Computed values

With r²SCAN+rVV10, we obtain for Hf0.5Zr0.5O2:La (Pca2₁, 6.25% cation-site substitution, 1.56% of O sites vacant for charge balance) ((001) film, biaxial strain ε = +1%, one quasi-random cation arrangement in a Hf15Zr15La2O63 cell) a La effective coordination number of 6.6, an average bond length of La of 2.401 Å, a Hf effective coordination number of 6.6, an average bond length of Hf of 2.139 Å, a Zr effective coordination number of 6.5 and an average bond length of Zr of 2.146 Å.
With r²SCAN+rVV10, we obtain for Ruddlesden-Popper Sr2TiO4 with 1 La for Sr and 1 Al for Ti in 4 formula units (lowest arrangement found, stress-free, space group Pmm2) (remark: not checked against measurements) an effective coordination number (ECoN) of La of 8.5, a largest lanthanum shift from the ideal position of 0.02 Å, an average Ti bond length of 1.945 Å, a minimum first-shell bond length R_min of Ti of 1.914 Å, an effective coordination number (ECoN) of Ti of 5.8 and a largest titanium shift from the ideal position of 0.05 Å.
Calculations on HfO2:La (Pca2₁, 6.25% cation-site substitution, 1.56% of O sites vacant for charge balance) ((111) film, biaxial strain ε = -3%, one quasi-random cation arrangement in a Hf30La2O63 cell) with r²SCAN+rVV10 yield a La effective coordination number of 6.9, an average bond length of La of 2.387 Å, a Hf effective coordination number of 6.6, an average bond length of Hf of 2.107 Å, an O effective coordination number of 3.3 and an average bond length of O of 2.111 Å.
Calculations on monoclinic (P21/c) ZrO2 with La on 6.25% of the cation sites and compensating vacancies on 1.56% of the O sites (clamped to the polar phase's (001) plane at -1% biaxial strain, in its own lowest orientation, one quasi-random Zr30La2O63 cell) with r²SCAN+rVV10 yield a La effective coordination number of 6.1, an average bond length of La of 2.357 Å, a Zr effective coordination number of 6.6, an average bond length of Zr of 2.133 Å, an O effective coordination number of 3.3 and an average bond length of O of 2.138 Å.
Calculations on polar orthorhombic (Pca21) ZrO2 with La on 6.25% of the cation sites, Y on 6.25% of the cation sites and compensating vacancies on 3.12% of the O sites (stress-free, one quasi-random Zr28La2Y2O62 cell) with r²SCAN+rVV10 (remark: the polar phase is strongly distorted) yield a La effective coordination number of 6.9, an average bond length of La of 2.415 Å, a Zr effective coordination number of 6.5, an average bond length of Zr of 2.141 Å, an Y effective coordination number of 6.9 and an average bond length of Y of 2.298 Å.
Calculations on (La, Ta)-codoped t-Hf0.5Zr0.5O2 (P42/nmc) with dopants on 12.5% and 12.5% of cation sites, respectively (0 GPa, Hf12Zr12La4Ta4O64 quasirandom supercell, single configuration) with r²SCAN+rVV10 (remark: the tetragonal cell is distorted, and is tetragonal only on average) yield a La effective coordination number of 7.8, an average bond length of La of 2.431 Å, a Hf effective coordination number of 6.8, an average bond length of Hf of 2.149 Å, a Zr effective coordination number of 6.6 and an average bond length of Zr of 2.148 Å.
With r²SCAN+rVV10, we obtain for tetragonal Hf0.5Zr0.5O2 in P42/nmc with La at 12.5% and Ge at 6.25% of the cation sites and O vacancies at 3.12% of the O sites for charge neutrality (0 GPa, Hf13Zr13La4Ge2O62 quasirandom supercell, single configuration) (remark: the tetragonal cell is distorted, and is tetragonal only on average) a La effective coordination number of 7.6, an average bond length of La of 2.442 Å, a Hf effective coordination number of 6.5, an average bond length of Hf of 2.129 Å, a Zr effective coordination number of 6.4 and an average bond length of Zr of 2.140 Å.
Calculations on monoclinic ZrO2 (P21/c) alloyed with La and Nb at 6.25% and 6.25% of the metal sites, respectively (0 GPa, Zr28La2Nb2O64 quasirandom supercell, single configuration) with r²SCAN+rVV10 yield a La effective coordination number of 6.7, an average bond length of La of 2.357 Å, a Zr effective coordination number of 6.7, an average bond length of Zr of 2.144 Å, a Nb effective coordination number of 6.3 and an average bond length of Nb of 2.044 Å.
With r²SCAN+rVV10, we obtain for ZrO2:La (Pca2₁, 6.25% cation-site substitution, 1.56% of O sites vacant for charge balance) (0 GPa, Zr30La2O63 quasirandom supercell, single configuration) a La effective coordination number of 6.6, an average bond length of La of 2.396 Å, a Zr effective coordination number of 6.6, an average bond length of Zr of 2.144 Å, an O effective coordination number of 3.3 and an average bond length of O of 2.149 Å.
With r²SCAN+rVV10, we obtain for La-doped, O-deficient tetragonal Hf0.5Zr0.5O2 (P42/nmc) with La on 12.5% of cation sites and compensating vacancies on 3.12% of O sites (film constrained in plane to the (111) net of the polar phase, biaxially strained by 0%, own lowest-energy orientation, alloy modeled by one Hf14Zr14La4O62 SQS) (remark: the tetragonal cell is distorted, and is tetragonal only on average) a La effective coordination number of 7.6, an average bond length of La of 2.445 Å, a Hf effective coordination number of 6.7, an average bond length of Hf of 2.140 Å, a Zr effective coordination number of 6.6 and an average bond length of Zr of 2.150 Å.
Calculations on La/Nb-codoped HfO2 in the antipolar Pbca phase, 6.25 cation% La and 6.25 cation% Nb (0 GPa, Hf28La2Nb2O64 quasirandom supercell, single configuration) with r²SCAN+rVV10 yield a La effective coordination number of 6.9, an average bond length of La of 2.370 Å, a Hf effective coordination number of 6.8, an average bond length of Hf of 2.136 Å, a Nb effective coordination number of 6.7 and an average bond length of Nb of 2.054 Å.
Calculations on tetragonal ZrO2 in P42/nmc with La at 12.5% and Ge at 6.25% of the cation sites and O vacancies at 3.12% of the O sites for charge neutrality (0 GPa, Zr26La4Ge2O62 quasirandom supercell, single configuration) with r²SCAN+rVV10 (remark: the tetragonal cell is distorted, and is tetragonal only on average) yield a La effective coordination number of 7.6, an average bond length of La of 2.436 Å, a Zr effective coordination number of 6.6, an average bond length of Zr of 2.151 Å, a Ge effective coordination number of 4.0 and an average bond length of Ge of 1.786 Å.
With r²SCAN+rVV10, we obtain for orthorhombic Pca2_1 Hf0.5Zr0.5O2 with La and Y on 3.12% and 3.12% of the cation sites and compensating V_O on 1.56% of the O sites (0 GPa, Hf15Zr15LaYO63 quasirandom supercell, single configuration) a La effective coordination number of 6.4, an average bond length of La of 2.400 Å, a Hf effective coordination number of 6.7, an average bond length of Hf of 2.130 Å, a Zr effective coordination number of 6.6 and an average bond length of Zr of 2.144 Å.
With r²SCAN+rVV10, we obtain for orthorhombic Pca2_1 ZrO2 with La and Gd on 3.12% and 3.12% of the cation sites and compensating V_O on 1.56% of the O sites (0 GPa, Zr30LaGdO63 quasirandom supercell, single configuration) a La effective coordination number of 6.4, an average bond length of La of 2.402 Å, a Zr effective coordination number of 6.6, an average bond length of Zr of 2.144 Å, a Gd effective coordination number of 6.8 and an average bond length of Gd of 2.299 Å.
Calculations on monoclinic (P21/c) ZrO2 with La on 6.25% and Gd on 6.25% of cation sites and compensating vacancies on 3.12% of O sites (0 GPa, Zr28La2Gd2O62 quasirandom supercell, single configuration) with r²SCAN+rVV10 yield a La effective coordination number of 7.0, an average bond length of La of 2.421 Å, a Zr effective coordination number of 6.5, an average bond length of Zr of 2.139 Å, a Gd effective coordination number of 6.1 and an average bond length of Gd of 2.282 Å.
With r²SCAN+rVV10, we obtain for monoclinic HfO2 (P21/c) alloyed with La and Mo at 6.25% and 3.12% of the metal sites, respectively (0 GPa, Hf29La2MoO64 quasirandom supercell, single configuration) a La effective coordination number of 6.6, an average bond length of La of 2.349 Å, a Hf effective coordination number of 6.7, an average bond length of Hf of 2.129 Å, a Mo effective coordination number of 5.6 and an average bond length of Mo of 1.939 Å.
Calculations on tetragonal (P42/nmc) HfO2 with La on 6.25% of the cation sites, Si on 3.12% of the cation sites and compensating vacancies on 1.56% of the O sites (stress-free, one quasi-random Hf29La2SiO63 cell) with r²SCAN+rVV10 (remark: the tetragonal cell is distorted, and is tetragonal only on average) yield a La effective coordination number of 7.6, an average bond length of La of 2.420 Å, a Hf effective coordination number of 6.5, an average bond length of Hf of 2.132 Å, a Si effective coordination number of 4.0 and an average bond length of Si of 1.659 Å.
Calculations on (La, W)-codoped t-HfO2 (P42/nmc) with dopants on 6.25% and 3.12% of cation sites, respectively (0 GPa, Hf29La2WO64 quasirandom supercell, single configuration) with r²SCAN+rVV10 (remark: the tetragonal cell is distorted, and is tetragonal only on average) yield a La effective coordination number of 7.8, an average bond length of La of 2.414 Å, a Hf effective coordination number of 6.6, an average bond length of Hf of 2.135 Å, a W effective coordination number of 4.5 and an average bond length of W of 1.843 Å.